First-principles data

CsGdCrS3 (space group Cmcm); HSE06 hybrid DFT; calculated band-gap energy 2.19 eV
triclinic Ba3NbO6 (space group P1, #1); HSE06 hybrid DFT; calculated band-gap energy 2.39 eV
monoclinic Ni2Pd5Au5 (space group C2/m, #12); r2SCAN meta-GGA; calculated band-gap energy 0.00 eV
AlTi2V2N3 (space group P63/mmc); HSE06 hybrid DFT; calculated band-gap energy 0.00 eV
monoclinic Ag3IrCl7 (space group Cm, #8); r2SCAN+rVV10; calculated band-gap energy 0.00 eV
Sr2Rh5As4 (space group Fmmm); r2SCAN meta-GGA; calculated band-gap energy 0.00 eV
monoclinic potassium lutetium double tungstate; HSE06 hybrid DFT; calculated band-gap energy 5.07 eV
monoclinic Rb3LaSc2Se6 (space group C2/m, #12); HSE06 hybrid DFT; calculated band-gap energy 2.55 eV
Ba2Mn2PO3F7 (space group P21/c); HSE06 hybrid DFT; calculated band-gap energy 5.34 eV
Hf3NbFe8 (space group R3m); r2SCAN meta-GGA; calculated band-gap energy 0.00 eV
triclinic CuSn(NH3)2(OH)6 (space group P-1, #2); HSE06 hybrid DFT; calculated band-gap energy 4.34 eV
monoclinic C8H18N2NiP2S2 (space group P21/c, #14); HSE06 hybrid DFT; calculated band-gap energy 4.04 eV
orthorhombic Ba2PdGa5 (space group Cmcm, #63); r2SCAN meta-GGA; calculated band-gap energy 0.00 eV
orthorhombic CaAg2SiS4 (space group I222, #23); HSE06 hybrid DFT; calculated band-gap energy 1.47 eV
rhombohedral K3Ce3InS8 (space group R-3m, #166); HSE06 hybrid DFT; calculated band-gap energy 1.29 eV
cubic Ba2Br3Cl (space group Pn-3m, #224); HSE06 hybrid DFT; calculated band-gap energy 5.97 eV
orthorhombic CuC5O2N2H3Br (space group Pmc21, #26); HSE06 hybrid DFT; calculated band-gap energy 1.60 eV
InGa5As4 (space group R3m); r2SCAN+rVV10; calculated band-gap energy 0.00 eV
triclinic TlMoBr5 (space group P-1, #2); HSE06 hybrid DFT; calculated band-gap energy 0.93 eV
orthorhombic Ag2CuO2 (space group Immm, #71); HSE06 hybrid DFT; calculated band-gap energy 0.13 eV
monoclinic Rb2K3O3 (space group Cm, #8); HSE06 hybrid DFT; calculated band-gap energy 0.00 eV
BaBeBr4 (space group Pnna); HSE06 hybrid DFT; calculated band-gap energy 5.78 eV
Li6Y(BO3)3 (space group P21/c); HSE06 hybrid DFT; calculated band-gap energy 6.59 eV
monoclinic Ba(O2)2 (barium superoxide) (space group P21/c, #14); HSE06 hybrid DFT; calculated band-gap energy 2.30 eV
Cs5PdO2Se (space group P4/mmm); HSE06 hybrid DFT; calculated band-gap energy 0.00 eV
rhombohedral NaLiHg2Cl6 (space group R-3, #148); HSE06 hybrid DFT; calculated band-gap energy 4.00 eV
tetragonal Co2NiPt9 (space group P4/mmm, #123); r2SCAN meta-GGA; calculated band-gap energy 0.00 eV
half-Heusler TiPtSn; HSE06 hybrid DFT; calculated band-gap energy 1.31 eV
monoclinic TlCrP2Se7 (space group C2, #5); r2SCAN+rVV10; calculated band-gap energy 1.57 eV
monoclinic Sn6SbTe3S2 (space group C2/m, #12); r2SCAN+rVV10; calculated band-gap energy 0.00 eV
monoclinic Ca2Au7Ge2 (space group C2/m, #12); r2SCAN meta-GGA; calculated band-gap energy 0.00 eV
KCoInCl6 (space group C2); HSE06 hybrid DFT; calculated band-gap energy 4.44 eV